crystal  space group  case  method  remark  result
θ-Al2O3  C2/m  Ga on Al's site next to Mg on Al's site, charge +1, spin 1, on the Al site with 4 O at a mean 1.77 Å and the Al site with 6 O at a mean 1.93 Å, about C1 symmetry, nucleus: O with 3 Al at 1.77 to 1.87 Å, 2.63 Å from the atom with the most spin  r2SCAN on HSE06 geometries  in a test radical the isotropic part was over 25% off the all-electron value  isotropic hyperfine interaction with the oxygen-17 nucleus -6.52 MHz; axial component of the ¹⁷O hyperfine tensor, (A∥ − A_iso)/2 -6.44 MHz
baddeleyite-type hafnium(IV) oxide  -  substitutional La impurity at the Hf site adjacent to a substitutional Ta impurity at the Hf site (La_Hf–Ta_Hf), charge -1, spin 1/2, about C1 symmetry, nucleus: O with 1 Hf at 2.01 Å, 1 Ta at 2.02 Å and 1 La at 2.40 Å, 2.02 Å from the atom with the most spin  HSE06 hybrid DFT  -  isotropic hyperfine interaction with the oxygen-17 nucleus 4.68 MHz; axial component of the ¹⁷O hyperfine tensor, (A∥ − A_iso)/2 -3.82 MHz; ¹⁷O quadrupolar coupling constant CQ -2.21 MHz; asymmetry parameter of the electric-field-gradient (EFG) tensor 0.75; integrated spin magnetization in the atom's Voronoi volume 0.040 electrons; atomic s spin population ρs (PAW sphere) -0.001 electrons
baddeleyite (zirconium(IV) oxide)  -  substitutional N impurity at the O site adjacent to a substitutional N impurity at the O site (N_O–N_O), charge +3, spin 1/2, on the O site with 3 Zr at a mean 2.09 Å and the O site with 3 Zr at a mean 2.09 Å, about C1 symmetry, nucleus: O with 4 Zr at 2.13 to 2.33 Å, 2.83 Å from the atom with the most spin  PBEsol on HSE06 geometries  -  isotropic hyperfine interaction with the oxygen-17 nucleus -1.57 MHz; axial component of the ¹⁷O hyperfine tensor, (A∥ − A_iso)/2 -2.50 MHz; ¹⁷O quadrupolar coupling constant CQ 0.80 MHz; integrated spin magnetization in the atom's Voronoi volume 0.018 electrons
ordered Hf₀.₅Zr₀.₅O₂  Pc  substitutional Si impurity at the Hf site adjacent to a substitutional Si impurity at the Hf site (Si_Hf–Si_Hf), polar orthorhombic phase, Hf and Zr in alternate (001) planes, charge -1, spin 1/2, about C1 symmetry, nucleus: O with 2 Zr at 2.09 to 2.31 Å and 2 Hf at 2.18 to 2.27 Å, 3.91 Å from the atom with the most spin  DD-PBE0 on HSE06 geometries  this charge is never the stable one  isotropic hyperfine interaction with the oxygen-17 nucleus -4.63 MHz; axial component of the ¹⁷O hyperfine tensor, (A∥ − A_iso)/2 -1.32 MHz; ¹⁷O quadrupolar coupling constant CQ -1.15 MHz; integrated spin magnetization in the atom's Voronoi volume 0.019 electrons